1. V3N2 (R-3c): r2SCAN average volume per atom 9.7 Å³ per atom